DFT results

reaction Rh(cyclo[CH2CH2CHCHCH2CHCHCH])(acac)* → Rh(acac)* + cyclo[CH2CH2CHCHCH2CHCHCH]* on Rh(111), acac: acetylacetonate / harmonic transition-state theory on optB88-vdW//rev-vdW-DF2 (remark: the same calculation in rev-vdW-DF2 missed its lab check on barriers; the path may rise further; only an estimate, as no saddle converged) / log₁₀ of the forward rate constant kf (s⁻¹) at 200 °C: -1.7 / log₁₀ of the forward rate constant kf (s⁻¹) at 300 °C: 1.2 / log₁₀ of the forward rate constant kf (s⁻¹) at 400 °C: 3.3 / log10 kb (s⁻¹ per site, unit coverages) at 300 °C: 3.0
reaction Ru(Cp)* + O* → Ru* + cyclo[CH(O)CHCHCHCH]* on Ru(10-11) / harmonic transition-state theory on rev-vdW-DF2 (remark: this method missed its lab check on barriers; the path may rise further; a lower path, on which other bonds change too, may exist; only an estimate, as no saddle converged) / lg(kf/s⁻¹) at 200 °C, site-normalised, unit coverages: -14.2 / lg(kf/s⁻¹) at 300 °C, site-normalised, unit coverages: -9.7 / lg(kf/s⁻¹) at 400 °C, site-normalised, unit coverages: -6.6 / log10 kb (s⁻¹ per site, unit coverages) at 300 °C: 0.8
C2H4(a) → CH2CH(a) + H(a) on the Mo(111) facet / harmonic transition-state theory on optB88-vdW//rev-vdW-DF2 (remark: the same calculation in rev-vdW-DF2 missed its lab check on barriers) / log₁₀ of the forward rate constant kf (s⁻¹) at 200 °C: 6.2 / log₁₀ of the forward rate constant kf (s⁻¹) at 300 °C: 7.4 / log₁₀ of the forward rate constant kf (s⁻¹) at 400 °C: 8.2 / log10 kb (s⁻¹ per site, unit coverages) at 300 °C: 5.7 / log₁₀ of the surface reaction probability per collision from the gas phase at 300 °C: 0.0
WO2I2(a) → WO2I(a) + I(a) on the W(110) facet / harmonic transition-state theory on RPBE//rev-vdW-DF2 / log₁₀ of the forward rate constant kf (s⁻¹) at 200 °C: 10.2 / log₁₀ of the forward rate constant kf (s⁻¹) at 300 °C: 10.6 / log₁₀ of the forward rate constant kf (s⁻¹) at 400 °C: 10.9 / log10 kb (s⁻¹ per site, unit coverages) at 300 °C: 10.4 / log₁₀ of the surface reaction probability per collision from the gas phase at 300 °C: 0.0
the reaction Al(CH3)2Cl* + RhCl(CO)2* → Al(CH3)2Cl2* + Rh(CO)2* on Al/Rh-terminated RhAl(110) / harmonic transition-state theory on optB88-vdW//rev-vdW-DF2 (remark: the same calculation in rev-vdW-DF2 missed its lab check on barriers; close to its periodic image, so may depend on the cell's size; only an estimate, as no saddle converged; further bonds break past the saddle) / lg(kf/s⁻¹) at 200 °C, site-normalised, unit coverages: 5.9 / lg(kf/s⁻¹) at 300 °C, site-normalised, unit coverages: 7.0 / lg(kf/s⁻¹) at 400 °C, site-normalised, unit coverages: 7.8 / log10 kb (s⁻¹ per site, unit coverages) at 300 °C: 1.7
reaction Ir(Cp)* + O* → Ir(cyclo[CCHCHCHCH])* + OH* on Ir(211) / harmonic transition-state theory on r2SCAN+rVV10//rev-vdW-DF2 (remark: the same calculation in rev-vdW-DF2 missed its lab check on barriers) / lg(kf/s⁻¹) at 200 °C, site-normalised, unit coverages: 2.0 / lg(kf/s⁻¹) at 300 °C, site-normalised, unit coverages: 3.9 / lg(kf/s⁻¹) at 400 °C, site-normalised, unit coverages: 5.3 / log10 kb (s⁻¹ per site, unit coverages) at 300 °C: 3.8
reaction Si2H6* + I* → SiH3SiH2* + HI* on the Cu(111) surface / harmonic transition-state theory on RPBE//rev-vdW-DF2 (remark: an adsorbate has partly split; close to its periodic image, so may depend on the cell's size; only an estimate, as no saddle converged) / lg(kf/s⁻¹) at 200 °C, site-normalised, unit coverages: -2.3 / lg(kf/s⁻¹) at 300 °C, site-normalised, unit coverages: 0.4 / lg(kf/s⁻¹) at 400 °C, site-normalised, unit coverages: 2.3
cleavage of bromine from surface-bound SiBrCl2, with SiCl2 and Br both staying adsorbed, on Mo5Si3(110) terminated by silicon / harmonic transition-state theory on rev-vdW-DF2 (remark: this method missed its lab check on barriers) / log₁₀ of the forward rate constant kf (s⁻¹) at 200 °C: 10.5 / log₁₀ of the forward rate constant kf (s⁻¹) at 300 °C: 10.9 / log₁₀ of the forward rate constant kf (s⁻¹) at 400 °C: 11.1 / log10 kb (s⁻¹ per site, unit coverages) at 300 °C: 1.9
dissociation of adsorbed Al(N(CH3)2)I into adsorbed AlI and N(CH3)2 on Al-terminated Al3Ta(110) / harmonic transition-state theory on RPBE//rev-vdW-DF2 / log₁₀ of the forward rate constant kf (s⁻¹) at 200 °C: 1.9 / log₁₀ of the forward rate constant kf (s⁻¹) at 300 °C: 3.9 / log₁₀ of the forward rate constant kf (s⁻¹) at 400 °C: 5.3
the reaction H2O* + Cl* → HCl* + OH* on Si-terminated IrSi(011) (axes b < a < c) / harmonic transition-state theory on rev-vdW-DF2 (remark: this method missed its lab check on barriers; only an estimate, as no saddle converged) / lg(kf/s⁻¹) at 200 °C, site-normalised, unit coverages: 8.6 / lg(kf/s⁻¹) at 300 °C, site-normalised, unit coverages: 9.4 / lg(kf/s⁻¹) at 400 °C, site-normalised, unit coverages: 9.9 / log10 kb (s⁻¹ per site, unit coverages) at 300 °C: 12.0
cleavage of chlorine from surface-bound AlHCl2, with AlHCl and Cl both staying adsorbed, on RuAl(100) terminated by aluminum / harmonic transition-state theory on RPBE//rev-vdW-DF2 / log₁₀ of the forward rate constant kf (s⁻¹) at 200 °C: 6.3 / log₁₀ of the forward rate constant kf (s⁻¹) at 300 °C: 7.5 / log₁₀ of the forward rate constant kf (s⁻¹) at 400 °C: 8.3 / log10 kb (s⁻¹ per site, unit coverages) at 300 °C: 9.2 / log₁₀ of the surface reaction probability per collision from the gas phase at 300 °C: 0.0
cleavage of fluorine from surface-bound Al(C2H5)2F, with Al(C2H5)2 and F both staying adsorbed, on Al3Ti(110) terminated by aluminum / harmonic transition-state theory on RPBE//rev-vdW-DF2 / log₁₀ of the forward rate constant kf (s⁻¹) at 200 °C: 8.2 / log₁₀ of the forward rate constant kf (s⁻¹) at 300 °C: 9.0 / log₁₀ of the forward rate constant kf (s⁻¹) at 400 °C: 9.6 / log10 kb (s⁻¹ per site, unit coverages) at 300 °C: 10.3 / log₁₀ of the surface reaction probability per collision from the gas phase at 300 °C: -5.8
the reaction MoI2* + H* → MoI* + HI* on Mo/N-terminated β-Mo2N(001) / harmonic transition-state theory on RPBE//rev-vdW-DF2 (remark: the program warned about an electronic state; probably too high; only an estimate, as no saddle converged) / lg(kf/s⁻¹) at 200 °C, site-normalised, unit coverages: -10.2 / lg(kf/s⁻¹) at 300 °C, site-normalised, unit coverages: -5.9 / lg(kf/s⁻¹) at 400 °C, site-normalised, unit coverages: -2.9
reaction Al(acac)* → Al* + acac* on Al/Ni-terminated NiAl(110), acac: acetylacetonate / harmonic transition-state theory on RPBE//rev-vdW-DF2 / log₁₀ of the forward rate constant kf (s⁻¹) at 200 °C: -9.6 / log₁₀ of the forward rate constant kf (s⁻¹) at 300 °C: -5.6 / log₁₀ of the forward rate constant kf (s⁻¹) at 400 °C: -2.8 / log10 kb (s⁻¹ per site, unit coverages) at 300 °C: 10.0
CH3CH2I(a) → C2H5(a) + I(a) on the Co(0001) facet / harmonic transition-state theory on r2SCAN+rVV10//rev-vdW-DF2 (remark: the same calculation in rev-vdW-DF2 missed its lab check on barriers; the barrier may be too low, as DFT didn't follow the whole path) / log₁₀ of the forward rate constant kf (s⁻¹) at 200 °C: 12.4 / log₁₀ of the forward rate constant kf (s⁻¹) at 300 °C: 12.5 / log₁₀ of the forward rate constant kf (s⁻¹) at 400 °C: 12.7 / log10 kb (s⁻¹ per site, unit coverages) at 300 °C: -1.4 / log₁₀ of the surface reaction probability per collision from the gas phase at 300 °C: 0.0
reaction Al(dmap)(CH3)2* → Al(dmap)(CH3)* + CH3* on Al-terminated θ-CuAl2(001), dmap: 1-dimethylamino-2-propoxide / harmonic transition-state theory on optB88-vdW//rev-vdW-DF2 (remark: the same calculation in rev-vdW-DF2 missed its lab check on barriers) / log₁₀ of the forward rate constant kf (s⁻¹) at 200 °C: 7.9 / log₁₀ of the forward rate constant kf (s⁻¹) at 300 °C: 8.6 / log₁₀ of the forward rate constant kf (s⁻¹) at 400 °C: 9.1 / log10 kb (s⁻¹ per site, unit coverages) at 300 °C: 6.6 / log₁₀ of the surface reaction probability per collision from the gas phase at 300 °C: 0.0
reaction Ta(CH3OH)N* → TaN* + CH3OH* on N-terminated ε-TaN(10-11) / harmonic transition-state theory on optB88-vdW//rev-vdW-DF2 (remark: the same calculation in rev-vdW-DF2 missed its lab check on barriers; the barrier may be far too high, as the path may not begin at the reactant's lowest pose) / log₁₀ of the forward rate constant kf (s⁻¹) at 200 °C: 0.1 / log₁₀ of the forward rate constant kf (s⁻¹) at 300 °C: 2.3 / log₁₀ of the forward rate constant kf (s⁻¹) at 400 °C: 3.8 / log10 kb (s⁻¹ per site, unit coverages) at 300 °C: 1.5
breakup of surface-bound CH3O into an adsorbed HCHO fragment and one hydrogen adatom on the scandium/silicon-terminated (010) face of ScSi (c the shortest axis, b the longest) / harmonic transition-state theory on RPBE//rev-vdW-DF2 / log₁₀ of the forward rate constant kf (s⁻¹) at 200 °C: -0.9 / log₁₀ of the forward rate constant kf (s⁻¹) at 300 °C: 1.4 / log₁₀ of the forward rate constant kf (s⁻¹) at 400 °C: 3.0 / log10 kb (s⁻¹ per site, unit coverages) at 300 °C: 5.6
the reaction AlHBr* → AlH* + Br* on Al-terminated γ-TiAl(110) / harmonic transition-state theory on r2SCAN+rVV10//rev-vdW-DF2 (remark: the same calculation in rev-vdW-DF2 missed its lab check on barriers; the slab's lower magnetic state isn't used) / log₁₀ of the forward rate constant kf (s⁻¹) at 200 °C: 10.0 / log₁₀ of the forward rate constant kf (s⁻¹) at 300 °C: 10.5 / log₁₀ of the forward rate constant kf (s⁻¹) at 400 °C: 10.9 / log10 kb (s⁻¹ per site, unit coverages) at 300 °C: 11.5
CH3CHOH(a) → CH2CHOH(a) + H(a) on the Ni(111) facet / harmonic transition-state theory on optB88-vdW//rev-vdW-DF2 (remark: the same calculation in rev-vdW-DF2 missed its lab check on barriers) / log₁₀ of the forward rate constant kf (s⁻¹) at 200 °C: 7.8 / log₁₀ of the forward rate constant kf (s⁻¹) at 300 °C: 8.7 / log₁₀ of the forward rate constant kf (s⁻¹) at 400 °C: 9.3 / log10 kb (s⁻¹ per site, unit coverages) at 300 °C: 6.3
reaction SiF* + H* → HF* + Si* on Si/Ti-terminated C54-TiSi2(131) (axes a < b < c) / harmonic transition-state theory on optB88-vdW//rev-vdW-DF2 (remark: the same calculation in rev-vdW-DF2 missed its lab check on barriers; only an estimate, as no saddle converged) / lg(kf/s⁻¹) at 200 °C, site-normalised, unit coverages: 5.7 / lg(kf/s⁻¹) at 300 °C, site-normalised, unit coverages: 6.9 / lg(kf/s⁻¹) at 400 °C, site-normalised, unit coverages: 7.7 / log10 kb (s⁻¹ per site, unit coverages) at 300 °C: 11.9
cleavage of hydrogen from surface-bound SiHF3, with SiF3 and H both staying adsorbed, on CoSi2(111) terminated by silicon / harmonic transition-state theory on rev-vdW-DF2 (remark: this method missed its lab check on barriers; DFT didn't follow the whole path) / log₁₀ of the forward rate constant kf (s⁻¹) at 200 °C: 6.5 / log₁₀ of the forward rate constant kf (s⁻¹) at 300 °C: 7.4 / log₁₀ of the forward rate constant kf (s⁻¹) at 400 °C: 8.1 / log10 kb (s⁻¹ per site, unit coverages) at 300 °C: -0.2 / log₁₀ of the surface reaction probability per collision from the gas phase at 300 °C: -6.2
CHCHO(a) → C2H2(a) + O(a) on the Pt(111) facet / harmonic transition-state theory on optB88-vdW//rev-vdW-DF2 (remark: the same calculation in rev-vdW-DF2 missed its lab check on barriers) / log₁₀ of the forward rate constant kf (s⁻¹) at 200 °C: -5.4 / log₁₀ of the forward rate constant kf (s⁻¹) at 300 °C: -2.3 / log₁₀ of the forward rate constant kf (s⁻¹) at 400 °C: 0.0 / log10 kb (s⁻¹ per site, unit coverages) at 300 °C: 1.9
Ir(CH2CHCH2)(CO)* → Ir(CO)* + CH2CHCH2* on Al/Ir-terminated IrAl(110) / harmonic transition-state theory on r2SCAN+rVV10//rev-vdW-DF2 (remark: the same calculation in rev-vdW-DF2 missed its lab check on barriers) / log₁₀ of the forward rate constant kf (s⁻¹) at 200 °C: -0.6 / log₁₀ of the forward rate constant kf (s⁻¹) at 300 °C: 1.7 / log₁₀ of the forward rate constant kf (s⁻¹) at 400 °C: 3.3 / log10 kb (s⁻¹ per site, unit coverages) at 300 °C: 5.6
reaction AlH2(acac)* → AlH(acac)* + H* on Al/Sc-terminated Al3Sc(111), acac: acetylacetonate / harmonic transition-state theory on r2SCAN+rVV10//rev-vdW-DF2 (remark: the same calculation in rev-vdW-DF2 missed its lab check on barriers) / log₁₀ of the forward rate constant kf (s⁻¹) at 200 °C: 11.0 / log₁₀ of the forward rate constant kf (s⁻¹) at 300 °C: 11.4 / log₁₀ of the forward rate constant kf (s⁻¹) at 400 °C: 11.6 / log10 kb (s⁻¹ per site, unit coverages) at 300 °C: 7.1 / log₁₀ of the surface reaction probability per collision from the gas phase at 300 °C: 0.0